The reaction RuCpEt(CO)2 → Ru(C5H5)Et(CO)* + CO* (RuCpEt(CO)2 = dicarbonyl(cyclopentadienyl)(ethyl)ruthenium) on clean (0001) surface of cobalt (simulation cell cross-section 0.84 nm²) was studied in r²SCAN+rVV10, where its dTS(Ru–C) of the bond cleaved in the reaction equals 2.46 Å and its lower bound on the imaginary frequency of the transition state equals 72 cm⁻¹.
The reaction Ru(dmbd)(CO)3 → Ru(dmbd)(CO)2* + CO (Ru(dmbd)(CO)3 = tricarbonyl(2,3-dimethylbutadiene)ruthenium) on 4H-SiC(0001) with 1 ML of H (one atop each surface Si) (simulation cell cross-section 0.98 nm²) was studied in r²SCAN+rVV10 (remark: on the hexagonally stacked one of this polytype's two terraces), where its dTS(Ru–C) of the bond cleaved in the reaction equals 3.12 Å, its lower bound on the imaginary frequency of the transition state equals 66 cm⁻¹ and its zero-point energy correction to the transition-state energy relative to the separated reactants equals -0.05 eV.
Within r²SCAN+rVV10, the reaction Ru(dmbd)(CO)3 → Ru(dmbd)(CO)2* + CO (Ru(dmbd)(CO)3 = tricarbonyl(2,3-dimethylbutadiene)ruthenium) on Si0.5Ge0.5(100)-(2×1), with one H on each dimer atom (1.22 nm² cell) (remark: one random arrangement of the alloy) is found to have a dTS(Ru–C) of the bond cleaved in the reaction of 2.59 Å and a lower bound on the imaginary frequency of the transition state of 90 cm⁻¹.
Within r²SCAN+rVV10, the reaction Ru(tmm)(CO)3 → Ru(tmm)(CO)2* + CO (Ru(tmm)(CO)3 = tricarbonyl(trimethylenemethane)ruthenium) on Ge(100) (2×1) reconstructed surface with every dimer atom capped by one H (simulation cell cross-section 1.28 nm²) is found to have a dTS(Ru–C) of the bond cleaved in the reaction of 2.74 Å and a lower bound on the imaginary frequency of the transition state of 125 cm⁻¹.